Relaxed structures from a DFT study of interstitial B at the coincidence interface of tetragonal MoSi2(110) with bcc Ta(110)

They can include metastable forms and reference structures, such as a clean host or a free molecule. Learned potentials proposed many of the starting structures, and made any amorphous part.

A periodic cell (BMo36Si72Ta56), relaxed in r2SCAN with the first 32 atoms held:
165
Lattice="-4.5389 7.8367 0 -9.0132 -7.8367 0 0 0 23.0665" pbc="T T T"
Ta -7.262 -4.161 19.727
Ta -6.916 -1.426 19.727
Ta -9.531 -0.243 19.727
Ta -9.186 2.493 19.727
Ta -10.165 -5.786 19.816
Ta -9.807 -2.971 19.803
Ta -4.37 -2.616 19.803
Ta -12.435 -1.868 19.816
Ta -1.448 -0.834 19.837
Ta -4.012 0.199 19.816
Ta -12.077 0.948 19.803
Ta -6.64 1.302 19.803
Ta -3.717 3.084 19.837
Ta -6.282 4.118 19.816
Si -9.293 -4.247 22.044
Si -4.885 -1.34 22.044
Si -11.562 -0.328 22.044
Si -7.155 2.578 22.044
Si -7.066 -5.446 22.104
Si -4.842 -4.059 22.104
Mo -7.089 -2.794 22.148
Si -9.336 -1.528 22.104
Si -7.111 -0.141 22.104
Si -2.608 -0.109 22.122
Mo -9.358 1.125 22.148
Si -2.557 2.359 22.122
Si -4.878 3.809 22.122
Si -4.826 6.277 22.122
Mo -9.31 -6.772 22.207
Mo -11.579 -2.854 22.207
Mo -4.868 1.185 22.207
Mo -7.137 5.104 22.207
Si -8.203 -6.078 1.313
Mo -10.459 -4.77 1.322
Mo -5.954 -4.752 1.289
Si -8.207 -3.464 1.292
Si -10.472 -2.16 1.315
Si -5.972 -2.122 1.291
Mo -12.728 -0.851 1.321
Mo -8.224 -0.834 1.291
Mo -3.72 -0.817 1.321
Si -10.476 0.454 1.291
Si -5.975 0.491 1.315
Si -1.451 0.474 1.325
Si -8.241 1.795 1.292
Si -3.714 1.776 1.326
Mo -5.989 3.101 1.322
Si -8.244 4.409 1.313
Si -3.72 4.392 1.326
Si -5.983 5.694 1.325
Mo -9.331 -6.712 3.575
Si -7.066 -5.397 3.565
Si -9.349 -4.104 3.568
Si -4.843 -4.108 3.565
Mo -11.601 -2.794 3.578
Mo -7.089 -2.793 3.571
Si -9.336 -1.479 3.57
Si -4.83 -1.482 3.567
Si -11.617 -0.187 3.567
Si -7.112 -0.189 3.57
Si -2.593 -0.188 3.569
Mo -9.359 1.125 3.571
Mo -4.847 1.125 3.578
Si -7.099 2.436 3.568
Si -2.573 2.439 3.57
Si -4.862 3.729 3.57
Mo -7.116 5.043 3.575
Si -4.842 6.357 3.569
Si -8.21 -6.062 5.819
Mo -10.466 -4.751 5.827
Mo -5.954 -4.753 5.84
Si -8.199 -3.436 5.84
Si -10.484 -2.146 5.837
Si -5.975 -2.146 5.841
Mo -12.735 -0.835 5.824
Mo -8.224 -0.834 5.843
Mo -3.713 -0.834 5.824
Si -10.472 0.478 5.841
Si -5.964 0.477 5.837
Si -1.438 0.481 5.821
Si -8.249 1.767 5.84
Si -3.729 1.769 5.827
Mo -5.982 3.083 5.827
Si -8.238 4.393 5.819
Si -3.705 4.399 5.827
Si -5.997 5.688 5.822
Si -2.594 -0.181 8.047
Si -4.841 6.349 8.047
Mo -9.32 -6.724 8.059
Si -7.072 -5.42 8.116
Si -9.333 -4.109 8.086
Si -4.837 -4.085 8.116
Mo -11.595 -2.805 8.091
Mo -7.081 -2.789 8.129
Si -9.341 -1.503 8.12
Si -4.833 -1.467 8.115
Si -11.615 -0.201 8.115
Si -7.107 -0.166 8.12
Mo -9.366 1.121 8.129
Mo -4.852 1.137 8.091
Si -7.115 2.441 8.086
Si -2.588 2.445 8.066
Si -4.846 3.723 8.066
Mo -7.128 5.055 8.059
Si -1.456 0.616 10.173
Si -5.978 5.552 10.173
Mo -10.448 -4.765 10.254
Mo -5.954 -4.753 10.332
Mo -12.803 -0.908 10.28
Mo -8.224 -0.834 10.336
Mo -3.645 -0.761 10.28
Mo -6 3.097 10.254
Si -8.203 -3.472 10.379
Si -10.451 -2.254 10.441
Si -5.957 -2.092 10.401
Si -10.491 0.424 10.401
Si -5.996 0.586 10.44
Si -8.245 1.803 10.379
Si -3.749 1.859 10.365
Si -3.686 4.309 10.366
Si -8.138 -6.199 10.469
Si -8.31 4.531 10.469
B -1.448 -0.834 11.487
Ta -2.555 1.07 12.615
Ta -4.879 5.099 12.615
Ta -8.664 -4.909 12.69
Ta -11.311 -3.836 12.67
Ta -10.919 -1.008 12.7
Ta -5.529 -0.66 12.7
Ta -5.136 2.168 12.67
Ta -7.784 3.241 12.69
Ta -8.912 -7.658 12.79
Ta -5.796 -3.387 12.774
Ta -8.403 -2.199 12.764
Ta -2.997 -1.847 12.79
Ta -8.045 0.531 12.764
Ta -10.652 1.719 12.774
Ta -7.259 -4.183 15.111
Ta -9.849 -3.062 15.101
Ta -6.929 -1.395 15.111
Ta -1.448 -0.834 15.149
Ta -9.519 -0.273 15.111
Ta -4.019 0.273 15.051
Ta -6.598 1.394 15.101
Ta -1.158 1.973 15.06
Ta -9.189 2.515 15.111
Ta -3.717 3.084 15.074
Ta -6.277 4.195 15.06
Ta -3.416 5.896 15.051
Ta -4.362 -2.54 15.151
Ta -12.086 0.872 15.151
Ta -8.716 -5.015 17.395
Ta -5.788 -3.353 17.408
Ta -8.399 -2.232 17.405
Ta -2.882 -1.688 17.447
Ta -10.98 -1.105 17.396
Ta -5.468 -0.563 17.396
Ta -0.014 0.02 17.447
Ta -8.049 0.564 17.405
Ta -2.586 1.124 17.406
Ta -10.66 1.685 17.408
Ta -5.147 2.237 17.419
Ta -7.732 3.346 17.395
Ta -2.287 3.932 17.419
Ta -4.848 5.045 17.406

A periodic cell (BMo36Si72Ta56), relaxed in r2SCAN with the first 32 atoms held:
165
Lattice="-4.5389 7.8367 0 -9.0132 -7.8367 0 0 0 23.0665" pbc="T T T"
Ta -7.262 -4.161 19.727
Ta -6.916 -1.426 19.727
Ta -9.531 -0.243 19.727
Ta -9.186 2.493 19.727
Ta -10.165 -5.786 19.816
Ta -9.807 -2.971 19.803
Ta -4.37 -2.616 19.803
Ta -12.435 -1.868 19.816
Ta -1.448 -0.834 19.837
Ta -4.012 0.199 19.816
Ta -12.077 0.948 19.803
Ta -6.64 1.302 19.803
Ta -3.717 3.084 19.837
Ta -6.282 4.118 19.816
Si -9.293 -4.247 22.044
Si -4.885 -1.34 22.044
Si -11.562 -0.328 22.044
Si -7.155 2.578 22.044
Si -7.066 -5.446 22.104
Si -4.842 -4.059 22.104
Mo -7.089 -2.794 22.148
Si -9.336 -1.528 22.104
Si -7.111 -0.141 22.104
Si -2.608 -0.109 22.122
Mo -9.358 1.125 22.148
Si -2.557 2.359 22.122
Si -4.878 3.809 22.122
Si -4.826 6.277 22.122
Mo -9.31 -6.772 22.207
Mo -11.579 -2.854 22.207
Mo -4.868 1.185 22.207
Mo -7.137 5.104 22.207
Si -8.213 -6.078 1.312
Mo -10.469 -4.77 1.321
Mo -5.963 -4.752 1.29
Si -8.216 -3.463 1.29
Si -10.483 -2.159 1.315
Si -5.981 -2.122 1.292
Mo -12.738 -0.852 1.321
Mo -8.233 -0.834 1.291
Mo -3.731 -0.817 1.321
Si -10.485 0.454 1.29
Si -5.985 0.492 1.313
Si -1.462 0.473 1.323
Si -8.25 1.796 1.292
Si -3.725 1.776 1.326
Mo -5.999 3.101 1.322
Si -8.253 4.41 1.313
Si -3.731 4.392 1.325
Si -5.994 5.694 1.326
Mo -9.352 -6.712 3.572
Si -7.084 -5.396 3.563
Si -9.369 -4.104 3.564
Si -4.858 -4.105 3.566
Mo -11.621 -2.794 3.577
Mo -7.107 -2.792 3.569
Si -9.354 -1.478 3.566
Si -4.848 -1.481 3.57
Si -11.638 -0.187 3.565
Si -7.13 -0.188 3.568
Si -2.614 -0.19 3.566
Mo -9.376 1.126 3.569
Mo -4.867 1.125 3.579
Si -7.116 2.438 3.57
Si -2.595 2.438 3.566
Si -4.882 3.73 3.573
Mo -7.135 5.043 3.58
Si -4.863 6.354 3.569
Si -8.245 -6.065 5.817
Mo -10.497 -4.753 5.819
Mo -5.98 -4.75 5.834
Si -8.227 -3.435 5.824
Si -10.515 -2.146 5.83
Si -6.003 -2.145 5.84
Mo -12.765 -0.835 5.82
Mo -8.251 -0.832 5.841
Mo -3.741 -0.835 5.83
Si -10.496 0.48 5.828
Si -5.99 0.479 5.837
Si -1.475 0.473 5.802
Si -8.271 1.774 5.834
Si -3.758 1.771 5.83
Mo -6.009 3.085 5.834
Si -8.26 4.397 5.842
Si -3.738 4.398 5.83
Si -6.026 5.687 5.837
Mo -9.369 -6.735 8.038
Si -7.09 -5.407 8.058
Si -9.388 -4.098 8.062
Si -4.873 -4.081 8.145
Mo -11.632 -2.803 8.082
Mo -7.122 -2.789 8.123
Si -9.371 -1.501 8.107
Si -4.873 -1.465 8.1
Si -11.645 -0.208 8.07
Si -7.135 -0.164 8.118
Si -2.617 -0.184 8.084
Mo -9.392 1.132 8.12
Mo -4.892 1.141 8.089
Si -2.629 2.427 8.061
Si -7.144 2.453 8.102
Si -4.883 3.736 8.089
Mo -7.16 5.057 8.102
Si -4.889 6.346 8.08
Si -8.378 -5.994 10.124
Mo -10.531 -4.783 10.226
Mo -6.058 -4.785 10.344
Mo -12.733 -0.847 10.257
Mo -8.253 -0.831 10.334
Mo -3.76 -0.784 10.276
Si -10.415 0.37 10.294
Si -3.774 1.844 10.345
Mo -6.033 3.14 10.28
Si -8.276 -3.446 10.375
Si -10.476 -2.281 10.429
Si -6.017 -2.114 10.392
Si -1.461 0.386 10.398
Si -6.042 0.612 10.444
Si -8.293 1.839 10.428
Si -3.727 4.335 10.37
Si -6.024 5.764 10.363
Si -8.322 4.526 10.47
B -11.891 0.945 11.511
Ta -8.556 -5.006 12.623
Ta -2.572 1.152 12.647
Ta -4.832 5.047 12.65
Ta -11.232 -3.826 12.655
Ta -2.847 -1.722 12.684
Ta -10.9 -0.978 12.663
Ta -5.452 -0.644 12.69
Ta -5.115 2.187 12.679
Ta -7.701 3.291 12.724
Ta -5.693 -3.371 12.77
Ta -8.326 -2.24 12.766
Ta -0.062 0.024 12.765
Ta -7.937 0.52 12.778
Ta -10.409 1.747 12.939
Ta -10.11 -5.854 15.041
Ta -7.208 -4.197 15.079
Ta -9.799 -3.071 15.084
Ta -4.295 -2.508 15.119
Ta -12.388 -1.946 15.05
Ta -6.881 -1.4 15.101
Ta -1.426 -0.834 15.123
Ta -9.481 -0.29 15.106
Ta -3.985 0.288 15.076
Ta -6.549 1.395 15.122
Ta -3.67 3.093 15.087
Ta -6.245 4.2 15.082
Ta -12.074 0.851 15.164
Ta -9.104 2.541 15.173
Ta -9.01 -7.819 17.445
Ta -8.685 -5.018 17.39
Ta -11.271 -3.9 17.417
Ta -5.769 -3.347 17.405
Ta -8.382 -2.235 17.387
Ta -2.861 -1.675 17.436
Ta -10.961 -1.104 17.4
Ta -5.445 -0.563 17.398
Ta -8.027 0.559 17.411
Ta -2.558 1.135 17.405
Ta -10.64 1.687 17.422
Ta -5.123 2.235 17.437
Ta -7.707 3.358 17.41
Ta -4.824 5.042 17.404

A periodic cell (BMo36Si72Ta56), relaxed in r2SCAN with the first 32 atoms held:
165
Lattice="-4.5389 7.8367 0 -9.0132 -7.8367 0 0 0 23.0665" pbc="T T T"
Ta -7.262 -4.161 19.727
Ta -6.916 -1.426 19.727
Ta -9.531 -0.243 19.727
Ta -9.186 2.493 19.727
Ta -10.165 -5.786 19.816
Ta -9.807 -2.971 19.803
Ta -4.37 -2.616 19.803
Ta -12.435 -1.868 19.816
Ta -1.448 -0.834 19.837
Ta -4.012 0.199 19.816
Ta -12.077 0.948 19.803
Ta -6.64 1.302 19.803
Ta -3.717 3.084 19.837
Ta -6.282 4.118 19.816
Si -9.293 -4.247 22.044
Si -4.885 -1.34 22.044
Si -11.562 -0.328 22.044
Si -7.155 2.578 22.044
Si -7.066 -5.446 22.104
Si -4.842 -4.059 22.104
Mo -7.089 -2.794 22.148
Si -9.336 -1.528 22.104
Si -7.111 -0.141 22.104
Si -2.608 -0.109 22.122
Mo -9.358 1.125 22.148
Si -2.557 2.359 22.122
Si -4.878 3.809 22.122
Si -4.826 6.277 22.122
Mo -9.31 -6.772 22.207
Mo -11.579 -2.854 22.207
Mo -4.868 1.185 22.207
Mo -7.137 5.104 22.207
Si -8.216 -6.088 1.315
Mo -10.473 -4.78 1.319
Mo -5.966 -4.762 1.288
Si -8.22 -3.475 1.287
Si -10.486 -2.17 1.315
Si -5.982 -2.132 1.29
Mo -12.741 -0.862 1.32
Mo -8.236 -0.844 1.288
Mo -3.732 -0.827 1.319
Si -10.488 0.444 1.289
Si -5.986 0.482 1.313
Si -1.463 0.463 1.324
Si -8.252 1.787 1.292
Si -3.726 1.766 1.328
Mo -6.001 3.091 1.32
Si -8.255 4.4 1.313
Si -3.734 4.381 1.324
Si -5.995 5.684 1.328
Mo -9.356 -6.732 3.574
Si -7.091 -5.418 3.562
Si -9.376 -4.126 3.564
Si -4.863 -4.126 3.565
Mo -11.628 -2.815 3.575
Mo -7.112 -2.812 3.562
Si -9.361 -1.499 3.562
Si -4.85 -1.5 3.567
Si -11.643 -0.206 3.567
Si -7.132 -0.206 3.563
Si -2.614 -0.207 3.57
Mo -9.381 1.106 3.566
Mo -4.869 1.106 3.578
Si -7.119 2.418 3.571
Si -2.599 2.417 3.571
Si -4.886 3.709 3.576
Mo -7.138 5.024 3.577
Si -4.867 6.336 3.57
Si -8.252 -6.094 5.831
Mo -10.505 -4.784 5.822
Mo -5.986 -4.78 5.829
Si -8.242 -3.472 5.81
Si -10.525 -2.177 5.825
Si -6.011 -2.175 5.823
Mo -12.773 -0.864 5.822
Mo -8.258 -0.862 5.824
Mo -3.741 -0.863 5.824
Si -1.475 0.45 5.828
Si -10.506 0.452 5.828
Si -5.996 0.453 5.833
Si -8.277 1.744 5.835
Si -3.763 1.742 5.844
Mo -6.015 3.057 5.834
Si -8.261 4.367 5.832
Si -3.747 4.365 5.832
Si -6.03 5.659 5.835
Mo -9.369 -6.768 8.077
Si -7.125 -5.456 8.093
Si -9.39 -4.154 8.082
Si -4.874 -4.128 8.095
Mo -11.645 -2.852 8.073
Mo -7.146 -2.834 8.077
Si -9.406 -1.545 8.063
Si -4.865 -1.483 8.051
Si -11.656 -0.235 8.083
Si -7.158 -0.198 8.105
Si -2.612 -0.219 8.097
Mo -9.408 1.099 8.105
Mo -4.894 1.1 8.095
Si -7.148 2.405 8.116
Si -2.627 2.39 8.083
Si -4.892 3.688 8.104
Mo -7.16 5.014 8.102
Si -4.894 6.31 8.07
Si -5.958 -2.203 10.158
Mo -8.332 -0.878 10.248
Mo -10.492 -4.849 10.257
Mo -6.014 -4.784 10.3
Mo -12.768 -0.935 10.253
Mo -3.762 -0.837 10.279
Si -10.565 0.42 10.344
Mo -6.055 3.055 10.316
Si -6.021 5.69 10.338
Si -8.211 -6.23 10.4
Si -8.283 -3.497 10.379
Si -10.479 -2.315 10.412
Si -1.441 0.341 10.39
Si -8.342 1.778 10.401
Si -3.755 1.77 10.368
Si -3.716 4.251 10.386
Si -8.299 4.473 10.441
Si -6.02 0.49 10.521
B -6.744 -1.215 11.695
Ta -10.89 -0.974 12.644
Ta -4.8 5.089 12.648
Ta -8.945 -7.71 12.663
Ta -8.579 -4.925 12.653
Ta -11.228 -3.785 12.665
Ta -5.722 -3.223 12.682
Ta -2.777 -1.697 12.673
Ta -7.877 0.554 12.746
Ta -2.501 1.179 12.659
Ta -10.523 1.764 12.709
Ta -5.042 2.312 12.715
Ta -7.72 3.308 12.734
Ta -8.426 -2.212 12.839
Ta -5.207 -0.435 12.999
Ta -10.091 -5.829 15.058
Ta -7.197 -4.152 15.058
Ta -9.807 -3.035 15.125
Ta -4.281 -2.487 15.111
Ta -12.377 -1.899 15.061
Ta -1.368 -0.802 15.104
Ta -9.469 -0.229 15.072
Ta -12.041 0.894 15.085
Ta -6.556 1.451 15.122
Ta -9.142 2.564 15.077
Ta -3.654 3.154 15.111
Ta -6.239 4.24 15.085
Ta -6.869 -1.364 15.181
Ta -3.9 0.355 15.178
Ta -8.987 -7.803 17.433
Ta -8.673 -5.002 17.382
Ta -11.266 -3.873 17.432
Ta -5.762 -3.331 17.403
Ta -8.372 -2.213 17.416
Ta -2.847 -1.671 17.448
Ta -10.949 -1.069 17.389
Ta -5.438 -0.548 17.432
Ta -8.027 0.583 17.412
Ta -2.529 1.153 17.429
Ta -10.634 1.708 17.379
Ta -5.122 2.263 17.45
Ta -7.722 3.368 17.383
Ta -4.819 5.069 17.414

A periodic cell (BMo36Si72Ta56), relaxed in r2SCAN with the first 32 atoms held:
165
Lattice="-4.5389 7.8367 0 -9.0132 -7.8367 0 0 0 23.0665" pbc="T T T"
Ta -7.262 -4.161 19.727
Ta -6.916 -1.426 19.727
Ta -9.531 -0.243 19.727
Ta -9.186 2.493 19.727
Ta -10.165 -5.786 19.816
Ta -9.807 -2.971 19.803
Ta -4.37 -2.616 19.803
Ta -12.435 -1.868 19.816
Ta -1.448 -0.834 19.837
Ta -4.012 0.199 19.816
Ta -12.077 0.948 19.803
Ta -6.64 1.302 19.803
Ta -3.717 3.084 19.837
Ta -6.282 4.118 19.816
Si -9.293 -4.247 22.044
Si -4.885 -1.34 22.044
Si -11.562 -0.328 22.044
Si -7.155 2.578 22.044
Si -7.066 -5.446 22.104
Si -4.842 -4.059 22.104
Mo -7.089 -2.794 22.148
Si -9.336 -1.528 22.104
Si -7.111 -0.141 22.104
Si -2.608 -0.109 22.122
Mo -9.358 1.125 22.148
Si -2.557 2.359 22.122
Si -4.878 3.809 22.122
Si -4.826 6.277 22.122
Mo -9.31 -6.772 22.207
Mo -11.579 -2.854 22.207
Mo -4.868 1.185 22.207
Mo -7.137 5.104 22.207
Si -8.208 -6.081 1.318
Mo -10.464 -4.773 1.323
Mo -5.959 -4.755 1.291
Si -8.211 -3.467 1.293
Si -10.478 -2.163 1.317
Si -5.976 -2.125 1.294
Mo -12.733 -0.854 1.323
Mo -8.228 -0.837 1.291
Mo -3.724 -0.82 1.323
Si -10.481 0.451 1.293
Si -5.979 0.489 1.316
Si -1.455 0.471 1.328
Si -8.246 1.793 1.294
Si -3.719 1.773 1.329
Mo -5.993 3.098 1.322
Si -8.248 4.407 1.316
Si -3.725 4.39 1.328
Si -5.988 5.692 1.329
Mo -9.341 -6.718 3.582
Si -7.076 -5.404 3.572
Si -9.359 -4.111 3.573
Si -4.851 -4.113 3.571
Mo -11.61 -2.8 3.582
Mo -7.098 -2.799 3.571
Si -9.346 -1.485 3.571
Si -4.836 -1.487 3.572
Si -11.628 -0.192 3.575
Si -7.12 -0.195 3.57
Si -2.6 -0.194 3.576
Mo -9.368 1.119 3.57
Mo -4.854 1.12 3.58
Si -7.106 2.431 3.571
Si -2.582 2.432 3.575
Si -4.869 3.725 3.575
Mo -7.124 5.038 3.58
Si -4.851 6.351 3.577
Si -8.23 -6.074 5.843
Mo -10.48 -4.762 5.833
Mo -5.968 -4.762 5.84
Si -8.215 -3.448 5.84
Si -10.499 -2.155 5.839
Si -5.99 -2.156 5.838
Mo -12.75 -0.843 5.835
Mo -8.239 -0.841 5.839
Mo -3.722 -0.843 5.831
Si -10.486 0.47 5.841
Si -5.975 0.469 5.837
Si -1.45 0.47 5.839
Si -8.26 1.763 5.837
Si -3.737 1.763 5.836
Mo -5.994 3.078 5.83
Si -8.246 4.388 5.834
Si -3.719 4.389 5.836
Si -6.008 5.682 5.839
Mo -9.34 -6.742 8.099
Si -7.094 -5.432 8.117
Si -9.36 -4.13 8.094
Si -4.856 -4.089 8.115
Mo -11.61 -2.823 8.094
Mo -7.108 -2.801 8.112
Si -9.358 -1.515 8.11
Si -4.859 -1.477 8.092
Si -11.628 -0.214 8.109
Si -7.121 -0.175 8.11
Si -2.592 -0.189 8.089
Mo -9.378 1.118 8.121
Mo -4.867 1.129 8.081
Si -7.129 2.434 8.088
Si -2.599 2.419 8.085
Si -4.865 3.722 8.076
Mo -7.141 5.049 8.092
Si -4.864 6.334 8.092
Mo -6.018 3.104 10.249
Mo -10.481 -4.807 10.281
Mo -5.983 -4.739 10.321
Mo -12.737 -0.929 10.31
Mo -8.233 -0.842 10.315
Mo -3.753 -0.783 10.267
Si -3.719 4.287 10.347
Si -6.065 5.746 10.328
Si -8.245 -3.487 10.354
Si -10.438 -2.287 10.426
Si -6.013 -2.109 10.391
Si -1.423 0.379 10.4
Si -10.494 0.459 10.352
Si -6.037 0.583 10.416
Si -8.269 1.81 10.389
Si -3.761 1.827 10.356
Si -8.312 4.519 10.436
Si -8.185 -6.218 10.453
B -12.43 -1.765 12.586
Ta -10.538 -0.855 12.634
Ta -5.124 4.834 12.596
Ta -8.994 -7.676 12.701
Ta -8.641 -4.897 12.673
Ta -11.295 -3.763 12.673
Ta -8.197 -2.221 12.739
Ta -2.946 -1.713 12.674
Ta -5.458 -0.654 12.699
Ta -2.584 1.15 12.657
Ta -10.603 1.801 12.736
Ta -5.18 2.072 12.671
Ta -7.765 3.27 12.691
Ta -5.714 -3.381 12.783
Ta -7.964 0.552 12.766
Ta -12.412 -1.926 14.94
Ta -10.143 -5.836 15.042
Ta -7.243 -4.183 15.11
Ta -9.809 -3.028 15.087
Ta -4.319 -2.515 15.143
Ta -6.868 -1.391 15.137
Ta -1.442 -0.818 15.074
Ta -3.982 0.297 15.088
Ta -12.066 0.883 15.09
Ta -6.586 1.387 15.139
Ta -9.161 2.54 15.131
Ta -3.718 3.099 15.077
Ta -6.306 4.186 15.113
Ta -9.449 -0.243 15.155
Ta -9.014 -7.814 17.417
Ta -8.711 -5.015 17.389
Ta -11.291 -3.882 17.417
Ta -5.774 -3.352 17.419
Ta -8.39 -2.236 17.41
Ta -2.858 -1.668 17.437
Ta -10.975 -1.096 17.386
Ta -5.444 -0.563 17.41
Ta -8.036 0.568 17.42
Ta -2.557 1.146 17.405
Ta -10.663 1.689 17.405
Ta -5.13 2.243 17.438
Ta -7.721 3.358 17.412
Ta -4.835 5.056 17.397

A periodic cell (BMo36Si72Ta56), relaxed in r2SCAN with the first 32 atoms held:
165
Lattice="-4.5389 7.8367 0 -9.0132 -7.8367 0 0 0 23.0665" pbc="T T T"
Ta -7.262 -4.161 19.727
Ta -6.916 -1.426 19.727
Ta -9.531 -0.243 19.727
Ta -9.186 2.493 19.727
Ta -10.165 -5.786 19.816
Ta -9.807 -2.971 19.803
Ta -4.37 -2.616 19.803
Ta -12.435 -1.868 19.816
Ta -1.448 -0.834 19.837
Ta -4.012 0.199 19.816
Ta -12.077 0.948 19.803
Ta -6.64 1.302 19.803
Ta -3.717 3.084 19.837
Ta -6.282 4.118 19.816
Si -9.293 -4.247 22.044
Si -4.885 -1.34 22.044
Si -11.562 -0.328 22.044
Si -7.155 2.578 22.044
Si -7.066 -5.446 22.104
Si -4.842 -4.059 22.104
Mo -7.089 -2.794 22.148
Si -9.336 -1.528 22.104
Si -7.111 -0.141 22.104
Si -2.608 -0.109 22.122
Mo -9.358 1.125 22.148
Si -2.557 2.359 22.122
Si -4.878 3.809 22.122
Si -4.826 6.277 22.122
Mo -9.31 -6.772 22.207
Mo -11.579 -2.854 22.207
Mo -4.868 1.185 22.207
Mo -7.137 5.104 22.207
Si -8.228 -6.088 1.318
Mo -10.484 -4.781 1.323
Mo -5.978 -4.763 1.292
Si -8.231 -3.474 1.29
Si -10.497 -2.17 1.319
Si -5.996 -2.132 1.296
Mo -12.754 -0.862 1.323
Mo -8.247 -0.844 1.292
Mo -3.745 -0.828 1.323
Si -10.499 0.444 1.29
Si -5.998 0.482 1.314
Si -1.476 0.463 1.325
Si -8.264 1.786 1.296
Si -3.739 1.765 1.331
Mo -6.014 3.09 1.323
Si -8.267 4.4 1.314
Si -3.745 4.381 1.325
Si -6.009 5.683 1.331
Mo -9.38 -6.733 3.579
Si -7.113 -5.417 3.566
Si -9.397 -4.125 3.572
Si -4.886 -4.125 3.572
Mo -11.65 -2.815 3.579
Mo -7.135 -2.812 3.571
Si -9.383 -1.499 3.568
Si -4.874 -1.5 3.574
Si -11.666 -0.207 3.571
Si -7.155 -0.207 3.572
Si -2.64 -0.209 3.579
Mo -9.403 1.106 3.571
Mo -4.893 1.105 3.584
Si -7.142 2.418 3.576
Si -2.621 2.417 3.573
Si -4.91 3.708 3.579
Mo -7.162 5.023 3.584
Si -4.891 6.335 3.571
Si -8.286 -6.093 5.832
Mo -10.54 -4.782 5.828
Mo -6.022 -4.778 5.837
Si -8.27 -3.466 5.835
Si -10.555 -2.176 5.835
Si -6.044 -2.174 5.843
Mo -12.808 -0.868 5.824
Mo -8.291 -0.862 5.837
Mo -3.78 -0.864 5.841
Si -6.03 0.449 5.847
Si -1.511 0.448 5.831
Si -10.537 0.453 5.83
Si -8.311 1.744 5.842
Si -3.798 1.74 5.841
Mo -6.049 3.054 5.845
Si -8.298 4.368 5.845
Si -3.782 4.363 5.831
Si -6.068 5.657 5.84
Mo -9.416 -6.766 8.071
Si -7.169 -5.45 8.093
Si -9.427 -4.15 8.083
Si -4.934 -4.121 8.113
Mo -11.687 -2.852 8.081
Mo -7.185 -2.816 8.114
Si -9.436 -1.529 8.093
Si -4.936 -1.51 8.114
Si -11.704 -0.23 8.062
Si -7.206 -0.203 8.125
Si -2.662 -0.232 8.098
Mo -9.455 1.103 8.108
Mo -4.943 1.094 8.119
Si -7.205 2.413 8.124
Si -2.671 2.387 8.078
Si -4.936 3.685 8.12
Mo -7.208 5.006 8.116
Si -4.947 6.304 8.07
Mo -12.825 -0.926 10.224
Mo -10.537 -4.858 10.253
Mo -6.094 -4.783 10.304
Si -10.555 -2.331 10.344
Mo -3.814 -0.859 10.3
Mo -8.386 -0.838 10.325
Si -10.649 0.418 10.305
Mo -6.104 3.059 10.34
Si -8.273 -6.224 10.399
Si -8.356 -3.472 10.374
Si -1.497 0.327 10.372
Si -6.07 0.478 10.387
Si -8.442 1.846 10.443
Si -3.799 1.756 10.363
Si -3.764 4.253 10.416
Si -8.385 4.43 10.409
Si -6.077 5.671 10.372
Si -6.169 -2.103 10.459
B -9.218 -0.249 12.548
Ta -11.142 -1.137 12.592
Ta -9.016 -7.669 12.664
Ta -8.539 -4.913 12.654
Ta -11.213 -3.868 12.67
Ta -5.534 -3.354 12.728
Ta -8.1 -2.171 12.718
Ta -2.743 -1.594 12.739
Ta -5.228 -0.606 12.743
Ta -7.437 0.858 12.661
Ta -2.5 1.203 12.664
Ta -10.4 1.696 12.681
Ta -4.787 5.136 12.68
Ta -4.966 2.315 12.754
Ta -7.519 3.516 12.773
Ta -9.399 -0.242 14.908
Ta -7.132 -4.167 15.039
Ta -10.029 -5.802 15.078
Ta -9.736 -3.035 15.051
Ta -4.238 -2.488 15.131
Ta -12.348 -1.907 15.095
Ta -6.788 -1.349 15.095
Ta -1.359 -0.764 15.145
Ta -3.901 0.332 15.136
Ta -11.999 0.88 15.057
Ta -9.051 2.559 15.085
Ta -3.606 3.137 15.141
Ta -6.166 4.28 15.145
Ta -6.447 1.476 15.189
Ta -8.96 -7.784 17.434
Ta -8.63 -4.984 17.378
Ta -11.222 -3.871 17.428
Ta -5.743 -3.336 17.395
Ta -8.344 -2.201 17.372
Ta -10.914 -1.069 17.367
Ta -5.428 -0.549 17.411
Ta -8.014 0.583 17.39
Ta -2.513 1.154 17.432
Ta -10.601 1.702 17.371
Ta -7.697 3.372 17.414
Ta -4.785 5.08 17.429
Ta -2.832 -1.654 17.459
Ta -5.087 2.261 17.472
